DFT results

Within r²SCAN+rVV10, the reaction Si-O + CH3OH → Si-OCH3 + H-O of one molecule with one Si-O bond in Si₂N₂O with an amorphous structure (for a single Si–O bond of 1.64 Å chosen as representative, the attacked Si having 1 O and 3 N nearest neighbours and the leaving O having 2 Si subtending 114°, molecule adjacent prior to reaction) (remark: a learned potential made the glass; other bonds change too) is found to have a Bader charge on Si at the site of attack of 3.15 e, a net Bader charge on the departing O of -1.63 e, a net Bader charge on the reacting molecule's O of -1.35 e and a Bader charge q(H) of the transferred atom of 0.66 e. The reaction Si-H + H2S → Si-SH + H2 of one molecule with one Si-H bond in hydrogenated amorphous SiC with 42 atomic percent hydrogen (simulated as Si₄₀C₄₄H₆₀) (at one 1.5 Å bond picked for a low transition state, with the attacked Si bonded to 1 H and 3 C, and the leaving H to 1 Si, at the transition state) was studied in r²SCAN+rVV10 (remark: the glass is a bond-switching model), where its Bader charge on Si at the site of attack equals 2.64 e, its net Bader charge on the departing H equals -0.23 e, its net Bader charge on the reacting molecule's S equals -0.50 e and its Bader charge q(H) of the transferred atom equals 0.09 e. The reaction Si-O + HBr → Si-Br + H-O of one molecule with one Si-O bond in bond-switch-generated a-SiO₂ of normal density (transition structure for scission of a representative 1.6 Å bond in a 147° Si–O–Si bridge, target Si bound to 4 O, departing O to 2 Si) was studied in r²SCAN+rVV10 (remark: the glass is a bond-switching model; the highest of 3 saddles; the attacked bond doesn't fully break; a higher saddle may lie on the way), where its Bader charge on Si at the site of attack equals 3.26 e, its net Bader charge on the departing O equals -1.55 e, its net Bader charge on the reacting molecule's Br equals -0.74 e and its Bader charge q(H) of the transferred atom equals 0.68 e. The reaction Si-N + H2 → Si-H + H-N of one molecule with one Si-N bond in Hf₂Si₂O₅N₂ with an amorphous structure (at one 1.71 Å bond picked for a low transition state, with the attacked Si bonded to 2 O and 2 N, and the leaving N to 1 Si and 3 Hf at angles of 84°, 123° and 134° to the bond, at the transition state) was studied in r²SCAN+rVV10 (remark: a learned potential made the glass; other bonds change too; the attacked bond doesn't fully break; a higher saddle may lie on the way), where its Bader charge on Si at the site of attack equals 3.15 e, its net Bader charge on the departing N equals -1.76 e, its net Bader charge on the reacting molecule's attacking H equals -0.61 e and its Bader charge q(H) of the transferred atom equals 0.38 e. Within r²SCAN+rVV10, the reaction Si-O + HBr → Si-Br + H-O of one molecule with one Si-O bond in amorphous HfSiO4 (at one 1.62 Å bond picked as typical, with the attacked Si bonded to 4 O, and the leaving O to 2 Si at an angle of 138° to the bond, in the product) (remark: a learned potential made the glass; other bonds change too) is found to have a Bader charge on Si at the site of attack of 3.13 e, a net Bader charge on the departing O of -1.47 e, a net Bader charge on the reacting molecule's Br of -0.68 e and a Bader charge q(H) of the transferred atom of 0.67 e. The reaction Si-N + HCl → Si-Cl + H-N of one molecule with one Si-N bond in hydrogenated amorphous silicon carbon nitride (SiCN:H) with 21 at.% H (model composition Si₄₆N₃₂C₂₆H₂₈) (at one 1.73 Å bond picked as typical, with the attacked Si bonded to 2 N and 2 C, and the leaving N to 3 Si at angles of 121° and 122° to the bond, in the product) was studied in r²SCAN+rVV10 (remark: the glass is a bond-switching model; the attacked bond doesn't fully break), where its Bader charge on Si at the site of attack equals 2.88 e, its net Bader charge on the departing N equals -2.00 e, its net Bader charge on the reacting molecule's Cl equals -0.73 e and its Bader charge q(H) of the transferred atom equals 0.45 e. The reaction Si-H + H2 → Si-H + H2 of one molecule with one Si-H bond in Si₅₂N₅₆H₁₆ model of Si-rich a-SiN:H with 13% hydrogen content (at one 1.48 Å bond picked for a low product, with the attacked Si bonded to 2 H and 2 N, and the leaving H to 1 Si, in the product) was studied in r²SCAN+rVV10 (remark: the glass is a bond-switching model), where its Bader charge on Si at the site of attack equals 2.90 e and its net Bader charge on the reacting molecule's attacking H equals -0.68 e. The reaction Si-CH3 + CH3OH → Si-OCH3 + CH4 of one molecule with one Si-CH3 bond in organosilicate glass (SiCOH) with one methyl group to three Si (modelled as Si30C10O55H30) (at one 1.83 Å bond picked for a low product, with the attacked Si bonded to 3 O and 1 C, and the leaving C to 3 H and 1 Si at angles of 110°, 111° and 112° to the bond, with the molecule beside it, before it reacts) was studied in r²SCAN+rVV10 (remark: the glass is a bond-switching model), where its Bader charge on Si at the site of attack equals 3.15 e, its net Bader charge on the departing C equals -0.74 e, its net Bader charge on the reacting molecule's O equals -1.18 e and its Bader charge q(H) of the transferred atom equals 0.62 e. Within r²SCAN+rVV10, the reaction Si-C + HBr → Si-Br + H-C of one molecule with one Si-C bond in amorphous Si-O-C network in which 9% of the atoms are C and none are H (model stoichiometry Si₄₂C₁₀O₆₄) (at one 1.89 Å bond picked as typical, with the attacked Si bonded to 2 O and 2 C, and the leaving C to 4 Si at angles of 82°, 112° and 120° to the bond, with the molecule beside it, before it reacts) (remark: the glass is a bond-switching model) is found to have a Bader charge on Si at the site of attack of 3.03 e, a net Bader charge on the departing C of -2.74 e, a net Bader charge on the reacting molecule's Br of -0.15 e and a Bader charge q(H) of the transferred atom of 0.16 e. The reaction Si-O + NH3 → Si-NH2 + H-O of one molecule with one Si-O bond in Zn₂SiO₄ with an amorphous structure (at one 1.63 Å bond picked for a low transition state, with the attacked Si bonded to 4 O, and the leaving O to 1 Si and 2 Zn at angles of 112° and 141° to the bond, at the transition state) was studied in r²SCAN+rVV10 (remark: a learned potential made the glass; other bonds change too; the attacked bond doesn't fully break), where its Bader charge on Si at the site of attack equals 3.22 e, its net Bader charge on the departing O equals -1.48 e, its net Bader charge on the reacting molecule's N equals -1.30 e and its Bader charge q(H) of the transferred atom equals 0.67 e. Within r²SCAN+rVV10, the reaction Si-CH3 + CH3OH → Si-OCH3 + CH4 of one molecule with one Si-CH3 bond in OSG network (SiCOH) of composition Si₂₂C₂₂O₃₃H₆₆ with as many CH3 groups as silicon atoms (TS for breaking one 1.85 Å Si-C bond singled out for low TS energy, attacked Si center bearing 2 O and 2 C, outgoing C attached to 3 H and 1 Si with its other bonds 111°, 111° and 112° from the one that breaks) (remark: the glass is a bond-switching model) is found to have a Bader charge on Si at the site of attack of 3.06 e, a net Bader charge on the departing C of -0.55 e, a net Bader charge on the reacting molecule's O of -1.32 e and a Bader charge q(H) of the transferred atom of 0.58 e. Within r²SCAN+rVV10, the reaction Si-H + HBr → Si-Br + H2 of one molecule with one Si-H bond in amorphous hydrogenated silicon with 10 at.% hydrogen content (simulated as H₁₂Si₁₀₈) (at one 1.49 Å bond picked for a low transition state, with the attacked Si bonded to H at 1.49, Si at 2.32, Si at 2.32 and Si at 2.35 Å, and the leaving H to 1 Si, before the molecule comes) (remark: a learned potential made the glass) is found to have a Bader charge on Si at the site of attack of 0.60 e and a net Bader charge on the departing H of -0.63 e. The reaction Si-O + CH3OH → Si-OCH3 + H-O of one molecule with one Si-O bond in borophosphosilicate glass with three B and two P to 14 Si (modelled as Si28B6P4O75) (at one 1.61 Å bond picked as typical, with the attacked Si bonded to 4 O, and the leaving O to 2 Si at an angle of 137° to the bond, before the molecule comes) was studied in r²SCAN+rVV10 (remark: the glass is a bond-switching model), where its Bader charge on Si at the site of attack equals 3.27 e and its net Bader charge on the departing O equals -1.63 e. Within r²SCAN+rVV10, the reaction Si-O + H2 → Si-H + H-O of one molecule with one Si-O bond in Al₂SiO₅ with an amorphous structure (at one 1.57 Å bond picked for a low transition state, with the attacked Si bonded to 4 O, and the leaving O to 1 Si and 1 Al at an angle of 121° to the bond, before the molecule comes) (remark: a learned potential made the glass) is found to have a Bader charge on Si at the site of attack of 3.24 e and a net Bader charge on the departing O of -1.62 e. Within r²SCAN+rVV10, the reaction Si-N + H2S → Si-SH + H-N of one molecule with one Si-N bond in a-SiOCN containing 11 at.% H (Si₄₀O₄₀N₁₈C₁₀H₁₄ cell) (at one 1.74 Å bond picked for a low transition state, with the attacked Si bonded to 1 O, 1 N and 2 C, and the leaving N to 1 H and 2 Si at angles of 113° and 121° to the bond, at the transition state) (remark: the glass is a bond-switching model; the attacked bond doesn't fully break) is found to have a Bader charge on Si at the site of attack of 2.93 e, a net Bader charge on the departing N of -1.81 e, a net Bader charge on the reacting molecule's S of -0.52 e and a Bader charge q(H) of the transferred atom of 0.46 e.